Computed values

amorphous Ga-Zn mixed oxide with a molar Ga-to-Zn ratio of 1:5, H atom (of a hydroxyl; nearest O at 0.968 and 2.20 Å; its O has Zn at 2.01 Å (which has 4 O), Zn at 2.03 Å (4 O), Zn at 2.07 Å (4 O)) at interstitial H (charge +1; as a hydroxyl; nearest metals Zn at 2.3 Å, Zn at 2.5 Å, Zn at 2.5 Å, Zn at 2.6 Å and Zn at 2.7 Å) / HSE06 on r2SCAN geometries (remark: such values missed their lab check, which had only other elements; a learned potential made the glass) / C_Q(²H): 0.294 MHz / quadrupolar asymmetry: 0.02
gaseous Zn(OH)(acac), name: (acetylacetonato)(hydroxo)zinc / binary-encounter-Bethe (BEB) theory on Hartree-Fock orbitals with an ωB97M-V threshold (remark: this method missed its lab check) / peak value of the total electron ionisation cross-section Q_ion: 17.1 Å²
amorphous Ga-Zn mixed oxide with a molar Ga-to-Zn ratio of 1:2, O atom (of a hydroxyl; neighbours Zn at 1.92 Å (which has 4 O), Zn at 2.01 Å (4 O), Zn at 2.09 Å (5 O); H at 1.038 Å; 1.04 Å from the defect) at interstitial H (charge -1; as a hydroxyl; nearest metals Zn at 2.2 Å, Zn at 2.4 Å, Zn at 2.4 Å, Zn at 2.5 Å and Zn at 2.6 Å) / r2SCAN ΔSCF (remark: a learned potential made the glass; metals trap two of the electrons, and in HSE06 such forms are almost never as stable as charge +1; includes a lasting rearrangement of the glass; without the cell's charged background, about 0.2 eV higher per unit of positive charge) / O 1s core-level binding energy shift relative to the O average in the defect-free film: 0.73 eV
amorphous Ga-Zn oxide (Ga:Zn = 2:1), O atom (bonded to 1 Ga and 2 Zn; 2.17 Å from the defect) at an O vacancy holding one H (charge +1; as H on metal; the missing O was bonded to 2 Ga and 1 Zn; nearest metals Ga at 2.1 Å, Zn at 2.4 Å, Ga at 2.5 Å, Ga at 2.6 Å and Zn at 3.2 Å) / r²SCAN (remark: not checked against measurements; a learned potential made the glass; without the cell's charged background, about 0.2 eV higher per unit of positive charge; with the core hole its sign may differ) / initial-state O 1s core-level binding energy shift relative to the O average in the defect-free film: -0.17 eV / initial-state O 1s core-level binding energy shift relative to the same atom in the defect-free structure: 0.22 eV